crystal, case, theory, remark, stable charge with the Fermi level at the VBM of Al0.25Ga0.75N [e], stable charge with the Fermi level at the CBM of Al0.25Ga0.75N [e]
Al vacancy near the interface of Si₃N₄ on the polar faces of Al₀.₂₅Ga₀.₇₅N, "interface 1 (Si₃N₄ against metal-polar (0001) Al₀.₂₅Ga₀.₇₅N), 3.2 Å into Al₀.₂₅Ga₀.₇₅N, bonded to 4 N", hybrid DFT (HSE06), one site in one model; shallow levels aren't counted; a nearby site is lower; a lower state of another sort isn't counted; the defect moves or rebonds away from this site; a broken-symmetry spin state, 1, -3